{"compound": "monoclinic (P21/c) ZrO2 with Ce on 6.25% of the cation sites", "system": "clamped to the polar phase's (001) plane at -1% biaxial strain, in its own lowest orientation, one quasi-random Zr30Ce2O64 cell", "method": "r²SCAN+rVV10", "remark": "not checked against measurements", "mean static dielectric constant at fixed strain": 20.1, "static permittivity normal to the film at fixed strain, with its long axis along the film's normal and its twofold axis in the film's plane": 17.1, "orientationally averaged ε_∞": 5.03, "smallest principal static relative permittivity, strain-clamped": 16.8, "intermediate principal static dielectric constant (strain-clamped)": 21.2, "maximum principal value of the clamped static dielectric tensor (constant strain)": 22.3}
{"compound": "low-density SiO2 glass", "system": "one CO2 molecule, at the bottleneck of one simulation cell, centered 3.01 Å from the nearest atom of the unperturbed glass, shortest guest–host contact C···O 3.00 Å", "method": "transition-state theory on r²SCAN+rVV10", "remark": "not checked against measurements; the glass is a bond-switching model; what the saddle joins is unconfirmed; a lower path may be missing; the top is approximate, as no saddle converged; uncertain by an order of magnitude or more; a real film may be far more permeable", "log_10 of the 200 °C dilute-gas permeability through that cell, expressed in mol s⁻¹ m⁻¹ Pa⁻¹": -11.5, "log_10 of the 400 °C dilute-gas permeability through that cell, expressed in mol s⁻¹ m⁻¹ Pa⁻¹": -12.2, "log_10 of the 900 °C dilute-gas permeability through that cell, expressed in mol s⁻¹ m⁻¹ Pa⁻¹": -12.8}
{"compound": "Si-Si bond breaking by a pair of HF molecules in water for silicon modeled as a SiH2(SiH3)-SiH3 cluster", "system": "explicit solvation by 3 extra waters, 1 molar etchant in preassociated form, direct channel, not via an adduct", "method": "r²SCAN-D4/SMD//B3LYP-D4", "remark": "this method missed its lab check; the change with temperature is unreliable", "base-10 logarithm of the per-bond Eyring rate in s⁻¹ at 80 °C and a pre-associated etchant concentration of 1 mol L⁻¹": -6.2}
{"compound": "OH-covered β-Ga2O3(010) (terminal hydroxyl density 5.8 nm⁻², bridging hydroxyl density 5.8 nm⁻²)", "system": "C atom (in C9H24HfN3; bonded to 3 H and C; one of 3 alike) of the adsorbed product of the step O-H* + Hf(NEtMe)4 → O-Hf(NEtMe)3* + HNEtMe, θ = 0.73 nm⁻²", "method": "HSE06 ΔSCF on r²SCAN+rVV10 geometries", "remark": "its lab check passed, but had no case like this; the product may have lower forms", "C 1s core ionization energy (relative to the vacuum level of the surface with no adsorbate, calibrated using one experimental peak) [eV]": 289.34}